amorphous GeSe, reaction Ge-Ge + NH3 → Ge-NH2 + H-Ge of one molecule with one Ge-Ge bond, at one 2.5 Å bond picked for a low transition state and for a low product, with the attacked Ge bonded to 3 Se and 1 Ge, and the leaving Ge to 4 Ge at angles of 82°, 107° and 112° to the bond by rev-vdW-DF2 on r2SCAN+rVV10 geometries (remark: not checked against measurements; a learned potential made the glass) => energy of the molecule beside the bond before it reacts (relative to the free gas and the empty glass) 0.06 eV
La2Si2O7 in non-crystalline form, reaction Si-O + CH3OH → Si-OCH3 + H-O of one molecule with one Si-O bond, one reaction site chosen for a low transition state: 1.62 Å bond, attacked Si 4-fold coordinated by O, leaving O linked to 1 Si and 2 La, making angles of 85° and 125° with the bond by rev-vdW-DF2 on r2SCAN+rVV10 geometries (remark: not checked against measurements; a learned potential made the glass; other bonds change too; the search is unsure in glasses with a metal) => energy of the molecule beside the bond before it reacts (relative to the free gas and the empty glass) -0.88 eV
MgSiO3 in non-crystalline form, reaction Si-O + HBr → Si-Br + H-O of one molecule with one Si-O bond, one reaction site chosen for a low transition state: 1.64 Å bond, attacked Si 4-fold coordinated by O, leaving O linked to 2 Si and 1 Mg, making angles of 124° and 130° with the bond by PBE0-D3(BJ) on r2SCAN+rVV10 geometries (remark: not checked against measurements; a learned potential made the glass; other bonds change too; the search is unsure in glasses with a metal) => energy of the molecule beside the bond before it reacts (relative to the free gas and the empty glass) 0.78 eV
hydrogen-free a-SiOC containing 9 at.% carbon (Si42C10O64 cell), reaction Si-C + H2S → Si-SH + H-C of one molecule with one Si-C bond, at a 1.93 Å scissile bond chosen as representative, where the attacked silicon has 2 O and 2 C ligands and the leaving carbon binds 4 Si, its other bonds at 108°, 111° and 127° to this one by r2SCAN on r2SCAN+rVV10 geometries (remark: not checked against measurements; the glass is a bond-switching model) => energy of the molecule beside the bond before it reacts (relative to the free gas and the empty glass) -0.11 eV
LaAlO3 in non-crystalline form, reaction Al-O + NH3 → Al-NH2 + H-O of one molecule with one Al-O bond, at one 1.78 Å bond between the attacked Al (bonded to 4 O) and the leaving O (bonded to 2 Al and 2 La, at 99°, 109° and 136° to the bond), selected for its low transition state by PBE0-D3(BJ) on r2SCAN+rVV10 geometries (remark: not checked against measurements; a learned potential made the glass; other bonds change too; the search is unsure in glasses with a metal; includes a lasting rearrangement of the glass) => energy of the molecule beside the bond before it reacts (relative to the free gas and the empty glass) 0.04 eV
Zn2SiO4 in non-crystalline form, reaction Si-O + NH3 → Si-NH2 + H-O of one molecule with one Si-O bond, single site picked for low TS energy, d(Si–O) = 1.6 Å, attacked Si coordination 4 O, leaving O coordination 1 Si + 1 Zn, ∠Si–O–Zn = 109° by PBE0-D3(BJ) on r2SCAN+rVV10 geometries (remark: not checked against measurements; a learned potential made the glass; other bonds change too; the search is unsure in glasses with a metal; includes a lasting rearrangement of the glass) => energy of the molecule beside the bond before it reacts (relative to the free gas and the empty glass) -0.85 eV
Si22C22O33H66 model of organosilicate glass (SiCOH) with a methyl-to-silicon ratio of 1, reaction Si-CH3 + CH3OH → Si-OCH3 + CH4 of one molecule with one Si-CH3 bond, scission of one 1.85 Å bond chosen for its low-lying transition state, with 2 O and 2 C around the attacked silicon and 3 H and 1 Si around the leaving carbon, whose other bonds lie 111°, 111° and 112° from it by rev-vdW-DF2 on r2SCAN+rVV10 geometries (remark: not checked against measurements; the glass is a bond-switching model) => energy of the molecule beside the bond before it reacts (relative to the free gas and the empty glass) -0.26 eV
B- and P-doped silica glass with B:P:Si = 3:2:14 (simulated as Si28B6P4O75), reaction Si-O + H2S → Si-SH + H-O of one molecule with one Si-O bond, for one representative 1.61 Å Si–O bond, attacked Si coordinated by 4 O, leaving O by 2 Si, Si–O–Si angle 150° by rev-vdW-DF2 on r2SCAN+rVV10 geometries (remark: not checked against measurements; the glass is a bond-switching model) => energy of the molecule beside the bond before it reacts (relative to the free gas and the empty glass) -0.29 eV
a-SiO2 after densification, reaction Si-O + NH3 → Si-NH2 + H-O of one molecule with one Si-O bond, single site chosen for a low-energy product: bond length 1.63 Å, Si under attack with 4 O neighbors, departing O with 2 Si neighbors and a bond angle of 138° by rev-vdW-DF2 on r2SCAN+rVV10 geometries (remark: not checked against measurements; the glass is a bond-switching model; other bonds change too) => energy of the molecule beside the bond before it reacts (relative to the free gas and the empty glass) 0.41 eV
CaMgSi2O6 in non-crystalline form, reaction Mg-O + NH3 → Mg-NH2 + H-O of one molecule with one Mg-O bond, one 1.99 Å bond taken as typical, Mg (attacked, 5 O neighbours) and O (leaving, 1 Si, 1 Mg and 1 Ca neighbours at 101° and 114° to the bond) by PBE0-D3(BJ) on r2SCAN+rVV10 geometries (remark: not checked against measurements; a learned potential made the glass; other bonds change too; the search is unsure in glasses with a metal) => energy of the molecule beside the bond before it reacts (relative to the free gas and the empty glass) -0.14 eV
amorphous SiO2 (OH/Si = 1/6, modeled as Si36O75H6), reaction Si-OH + H2S → Si-SH + H2O of one molecule with one Si-OH bond, at a 1.62 Å scissile bond chosen as representative, where the attacked silicon has 4 O ligands and the leaving oxygen binds 1 H and 1 Si at 114° to the bond by r2SCAN+rVV10 (remark: not checked against measurements; the glass is a bond-switching model) => energy of the molecule beside the bond before it reacts (relative to the free gas and the empty glass) -0.51 eV
GeSe2 in non-crystalline form, reaction Ge-Se + HCl → Ge-Cl + H-Se of one molecule with one Ge-Se bond, one bond selected for low E_TS, r = 2.5 Å, CN(attacked Ge) = 3 Se, CN(leaving Se) = 2 Ge, θ(Ge–Se–Ge) = 93° by rev-vdW-DF2 on r2SCAN+rVV10 geometries (remark: not checked against measurements; a learned potential made the glass) => energy of the molecule beside the bond before it reacts (relative to the free gas and the empty glass) -0.43 eV
amorphous SiOCN with 11% H (modelled as Si40O40N18C10H14), reaction Si-N + HBr → Si-Br + H-N of one molecule with one Si-N bond, at one 1.74 Å bond picked as typical, with the attacked Si bonded to 3 O and 1 N, and the leaving N to 1 H and 2 Si at angles of 107° and 139° to the bond by rev-vdW-DF2 on r2SCAN+rVV10 geometries (remark: not checked against measurements; the glass is a bond-switching model) => energy of the molecule beside the bond before it reacts (relative to the free gas and the empty glass) -0.44 eV
amorphous InGaZnO4, reaction Zn-O + NH3 → Zn-NH2 + H-O of one molecule with one Zn-O bond, at one 1.97 Å bond picked for a low transition state, with the attacked Zn bonded to 5 O, and the leaving O to 2 Zn, 1 Ga and 1 In at angles of 91°, 104° and 148° to the bond by r2SCAN on r2SCAN+rVV10 geometries (remark: not checked against measurements; a learned potential made the glass; other bonds change too; the search is unsure in glasses with a metal; includes a lasting rearrangement of the glass) => energy of the molecule beside the bond before it reacts (relative to the free gas and the empty glass) -0.37 eV
Si46N32C26H28 model of a-SiCN:H at 21 at% H, reaction Si-C + H2 → Si-H + H-C of one molecule with one Si-C bond, attack at Si bearing 2 N and 2 C, at one 2.03 Å bond selected for a low-energy TS, leaving C attached to 4 Si with its other bonds at 112°, 121° and 131° to this one by r2SCAN+rVV10 (remark: not checked against measurements; the glass is a bond-switching model; this glass's gap and easiest reactions may be those of defects) => energy of the molecule beside the bond before it reacts (relative to the free gas and the empty glass) 0.05 eV
Ta2O5 in non-crystalline form, reaction Ta-O + HBr → Ta-Br + H-O of one molecule with one Ta-O bond, one 1.9 Å bond screened for low saddle-point and product energies, nearest neighbours 5 O for the attacked Ta and 2 Ta for the leaving O, whose bond angle is 147° by PBE0-D3(BJ) on r2SCAN+rVV10 geometries (remark: not checked against measurements; a learned potential made the glass; the search is unsure in glasses with a metal) => energy of the molecule beside the bond before it reacts (relative to the free gas and the empty glass) 0.38 eV